Simulation summary

An O atom (bonded to 2 In and 1 Ga at 1.85 to 2.13 Å) in amorphous mixed oxide of indium, gallium and zinc in the atomic proportions 1:4:1 (quenched, defect-free, sample ID 8) was studied in LAK on r2SCAN geometries (remark: such values missed their lab check; a learned potential made the glass), where its quadrupole coupling C_Q of ¹⁷O equals 4.52 MHz. An O atom (bonded to 2 Ga and 1 Zn; 3.01 Å from the defect) at an O vacancy (charge +2; the missing O was bonded to 2 Ga and 1 Zn; nearest metals Ga at 1.8 Å, Zn at 2.4 Å, Ga at 2.5 Å, Ga at 3.2 Å and Ga at 3.5 Å) in a-GaZnO (Ga:Zn = 5:1) was studied in r2SCAN meta-GGA (remark: such values missed their lab check; a learned potential made the glass), where its quadrupole coupling C_Q of ¹⁷O equals -5.72 MHz and its field-gradient asymmetry η equals 0.83. Within HSE06 on r2SCAN geometries, an O atom (bonded to 2 Ga and 1 Zn; 2.90 Å from the defect) at interstitial H (charge -1; as H on metal; nearest metals Zn at 1.7 Å, Zn at 1.7 Å, Ga at 2.5 Å, Ga at 3.1 Å and Ga at 3.3 Å) in a-GaZnO (Ga:Zn = 2:1) (remark: such values missed their lab check; a learned potential made the glass; usually not the lowest form at this charge; includes a lasting rearrangement of the glass) is found to have a quadrupole coupling C_Q of ¹⁷O of 5.80 MHz. An O atom (bonded to 2 In and 1 Ga at 1.82 to 2.20 Å) in amorphous mixed oxide of indium, gallium and zinc in the atomic proportions 3:2:1 (quenched, defect-free, sample ID 5) was studied in LAK on r2SCAN geometries (remark: such values missed their lab check; a learned potential made the glass; the sign means little, as η is near 1), where its quadrupole coupling C_Q of ¹⁷O equals 3.92 MHz. An O atom (bonded to 2 In, 1 Ga and 1 Zn; 3.09 Å from the defect) at interstitial H (charge +1; as a hydroxyl; nearest metals Zn at 2.3 Å, Zn at 2.4 Å, Ga at 2.4 Å, Ga at 2.5 Å and In at 3.0 Å) in amorphous mixed oxide of indium, gallium and zinc in the atomic proportions 2:3:1 was studied in LAK on r2SCAN geometries (remark: such values missed their lab check; a learned potential made the glass), where its quadrupole coupling C_Q of ¹⁷O equals 2.12 MHz. Within r2SCAN with semicore states, an O atom (bonded to 3 Ga at 1.80 to 1.93 Å) in a-InGaO (In:Ga = 1:5) (quenched, defect-free, sample ID 7) (remark: such values missed their lab check; a learned potential made the glass) is found to have a quadrupole coupling C_Q of ¹⁷O of 5.61 MHz. An O atom (bonded to 1 In and 2 Ga; 3.26 Å from the defect) at an O vacancy (charge +2; the missing O was bonded to 3 Ga; nearest metals Ga at 2.0 Å, Ga at 2.2 Å, Ga at 2.3 Å, Ga at 3.2 Å and In at 3.5 Å) in amorphous In-Ga oxide (In:Ga = 1:1) was studied in HSE06 on r2SCAN geometries (remark: such values missed their lab check; a learned potential made the glass), where its quadrupole coupling C_Q of ¹⁷O equals 5.66 MHz. An O atom (bonded to 4 Zn; 2.88 Å from the defect) at interstitial H (charge +1; as a hydroxyl; nearest metals Zn at 2.4 Å, Zn at 2.4 Å, Zn at 2.6 Å, In at 2.6 Å and In at 2.9 Å) in a-InZnO (In:Zn = 1:3) was studied in r2SCAN meta-GGA (remark: such values missed their lab check; a learned potential made the glass), where its quadrupole coupling C_Q of ¹⁷O equals 2.69 MHz and its field-gradient asymmetry η equals 0.48. Within LAK on r2SCAN geometries, an O atom (bonded to 4 In at 2.08 to 2.25 Å) in a-InZnO (In:Zn = 5:1) (quenched, defect-free, sample ID 4) (remark: such values missed their lab check; a learned potential made the glass) is found to have a quadrupole coupling C_Q of ¹⁷O of 2.16 MHz. Within LAK on r2SCAN geometries, an O atom (bonded to 1 Ga and 3 Zn; 3.52 Å from the defect) at an O vacancy with one H 3.7 Å away (charge -1; as H on metal; the missing O was bonded to 1 In and 2 Zn; the metals nearest to the vacant site are In at 1.7 Å, Zn at 1.8 Å, Zn at 1.9 Å, Zn at 2.5 Å and Zn at 3.2 Å) in low-density a-InGaZnO<sub>4</sub> model with ρ = 5.24 g·cm⁻³ (remark: such values missed their lab check; a learned potential made the glass; metals trap two of the electrons, and in HSE06 such forms are almost never as stable as charge +1) is found to have a quadrupole coupling C_Q of ¹⁷O of -2.89 MHz. Within HSE06 on r2SCAN geometries, an O atom (of a hydroxyl; neighbours Ga at 1.86 Å (which has 4 O), Zn at 1.95 Å (4 O); H at 0.973 Å; 0.97 Å from the defect) at interstitial H (charge +1; as a hydroxyl; nearest metals Ga at 2.4 Å, Zn at 2.6 Å, Zn at 2.9 Å, Ga at 3.2 Å and Zn at 3.2 Å) in a-GaZnO (Ga:Zn = 1:1) (remark: such values missed their lab check; a learned potential made the glass; includes a lasting rearrangement of the glass) is found to have a quadrupole coupling C_Q of ¹⁷O of 7.53 MHz and a field-gradient asymmetry η of 0.75. Within LAK on r2SCAN geometries, an O atom (bonded to 4 Zn; 3.45 Å from the defect) at interstitial H (charge -1; as H on metal; nearest metals Ga at 1.6 Å, Zn at 2.9 Å, Zn at 3.1 Å, Ga at 3.2 Å and Zn at 3.4 Å) in a-GaZnO (Ga:Zn = 1:2) (remark: such values missed their lab check; a learned potential made the glass; usually not the lowest form at this charge) is found to have a quadrupole coupling C_Q of ¹⁷O of -1.40 MHz. An O atom (bonded to 1 In and 2 Ga at 1.88 to 2.08 Å) in amorphous In-Ga oxide (In:Ga = 1:2) (defect-free, quenched sample 3) was studied in r2SCAN with semicore states (remark: such values missed their lab check; a learned potential made the glass), where its quadrupole coupling C_Q of ¹⁷O equals 4.70 MHz. An O atom (bonded to 3 Ga at 1.85 to 1.89 Å) in amorphous Ga2O3 (defect-free, quenched sample 6) was studied in LAK on r2SCAN geometries (remark: such values missed their lab check; a learned potential made the glass), where its quadrupole coupling C_Q of ¹⁷O equals 5.04 MHz. Within HSE06 on r2SCAN geometries, an O atom (bonded to 2 Ga and 1 Zn; 3.08 Å from the defect) at interstitial H (charge -1; as a hydroxyl; nearest metals Zn at 2.3 Å, Zn at 2.4 Å, Ga at 2.7 Å, Zn at 2.9 Å and Ga at 3.0 Å) in amorphous mixed oxide of indium, gallium and zinc in the atomic proportions 2:1:3 (remark: such values missed their lab check; a learned potential made the glass; it may ionize in a larger cell; metals trap two of the electrons, and in HSE06 such forms are almost never as stable as charge +1) is found to have a quadrupole coupling C_Q of ¹⁷O of 5.63 MHz. An O atom (bonded to 3 In and 1 Ga at 2.03 to 2.28 Å) in amorphous In-Ga oxide (In:Ga = 2:1) (defect-free, quenched sample 3) was studied in r2SCAN with semicore states (remark: such values missed their lab check; a learned potential made the glass), where its quadrupole coupling C_Q of ¹⁷O equals -1.89 MHz. An O atom (bonded to 2 In and 1 Ga; 3.19 Å from the defect) at an O vacancy holding two H (charge +2; as one H on metal and a hydroxyl; the missing O was bonded to 3 In and 1 Zn; nearest metals In at 2.1 Å, In at 2.2 Å, Zn at 2.7 Å, In at 2.7 Å and Zn at 2.9 Å) in amorphous mixed oxide of indium, gallium and zinc in the atomic proportions 3:1:1 was studied in r2SCAN meta-GGA (remark: such values missed their lab check; a learned potential made the glass), where its quadrupole coupling C_Q of ¹⁷O equals 5.40 MHz and its field-gradient asymmetry η equals 0.32. Within HSE06 on r2SCAN geometries, an O atom (bonded to 1 Ga and 2 Zn; to 2 Ga and 1 Zn without the defect; 3.57 Å from the defect) at an O vacancy with one H 2.1 Å away (charge -1; as H on metal; the missing O was bonded to 2 Ga and 1 Zn; the metals nearest to the vacant site are Ga at 1.4 Å, Ga at 1.4 Å, Zn at 2.1 Å, In at 3.1 Å and Zn at 3.1 Å) in amorphous In-Ga-Zn oxide (In:Ga:Zn = 1:1:2) (remark: such values missed their lab check; a learned potential made the glass; metals trap two of the electrons, and in HSE06 such forms are almost never as stable as charge +1; the sign means little, as η is near 1) is found to have a quadrupole coupling C_Q of ¹⁷O of -4.67 MHz. Within LAK on r2SCAN geometries, an O atom (bonded to 1 Ga and 3 Zn at 1.84 to 2.12 Å) in amorphous mixed oxide of indium, gallium and zinc in the atomic proportions 1:3:6 (quenched, defect-free, sample ID 7) (remark: such values missed their lab check; a learned potential made the glass) is found to have a quadrupole coupling C_Q of ¹⁷O of -2.00 MHz. Within r2SCAN with semicore states, an O atom (bonded to 3 In and 1 Ga at 1.92 to 2.49 Å) in amorphous In-Ga oxide (In:Ga = 3:1) (defect-free, quenched sample 8) (remark: such values missed their lab check; a learned potential made the glass) is found to have a quadrupole coupling C_Q of ¹⁷O of 2.69 MHz.